{"compound": "gas-phase dissociative electron attachment e⁻ + ZnMeF → ZnF⁻ + CH3", "method": "r²SCAN-D4//ωB97X-D3(BJ)", "remark": "not checked against measurements", "thermochemical threshold energy at 0 K [eV]": 1.19}
{"compound": "one Ru-for-Si substitution 1.5 Å deep in IrSi(011) with Si termination", "system": "unit cell with b < a < c", "method": "r²SCAN+rVV10 on rescaled rev-vdW-DF2 geometries", "remark": "the same calculation in rev-vdW-DF2 missed its lab check on pure metals; a whole plane shifted sideways, so it may depend on the slab's size", "substitution energy (Ru taken from solid Ru, Si returned to solid Si) [eV]": 2.94}